Computed values

| Formula | Theory | Result |
|---|---|---|
| film of α-Ti3AlC2(0001) on β-Li3Sb(111) | r2SCAN+rVV10 | shortest nearest-neighbour distance across the interface 2.75 angstrom; interfacial dipole energy 2.76 eV |
| film of hexagonal BeO(0001)B on trigonal SiO2(10-10), lattice match 4 | r2SCAN+rVV10 | shortest nearest-neighbour distance across the interface 1.47 angstrom |
| Fm-3m ThSe(100) on 6H SiC(10-10) | r2SCAN+rVV10 | shortest nearest-neighbour distance across the interface 2.40 angstrom; interfacial dipole energy -2.50 eV |
| P21/m Ir4Si5(001) on Fm-3m SrO(100) | r2SCAN+rVV10 | shortest nearest-neighbour distance across the interface 1.74 angstrom; interfacial dipole energy 3.76 eV |
| film of tetragonal ZrAl3(001) on B1 LiH(100) | r2SCAN+rVV10 | shortest nearest-neighbour distance across the interface 2.14 angstrom; interfacial dipole energy 1.06 eV |
| P63/mmc Al5C3N(0001) on P3121 GeO2(10-10) | r2SCAN+rVV10 | shortest nearest-neighbour distance across the interface 1.76 angstrom |
| I4/mmm ZrH2(112) on R-3c GaF3(01-12) | r2SCAN+rVV10 | shortest nearest-neighbour distance across the interface 2.11 angstrom; interfacial dipole energy -4.41 eV |
| film of face-centered cubic Pt(111) on trigonal La2O2S(0001), lattice match 3 | r2SCAN+rVV10 | shortest nearest-neighbour distance across the interface 2.09 angstrom; interfacial dipole energy 1.95 eV |
| film of hexagonal Ti(10-10) on tetragonal LuPO4(110) | r2SCAN+rVV10 | shortest nearest-neighbour distance across the interface 2.22 angstrom; interfacial dipole energy 0.639 eV |
| film of rhombohedral PdCoO2(01-12) on cubic BaSnO3(100) | r2SCAN+rVV10 | shortest nearest-neighbour distance across the interface 1.98 angstrom; interfacial dipole energy 0.650 eV |
| C2/m Nb6C5(021) on P42/mnm MgF2(101) | r2SCAN+rVV10 | shortest nearest-neighbour distance across the interface 2.12 angstrom; interfacial dipole energy 0.166 eV |
| film of orthorhombic TiSi(001) on hexagonal MgTe(11-20) | r2SCAN+rVV10 | shortest nearest-neighbour distance across the interface 2.57 angstrom; interfacial dipole energy -0.320 eV |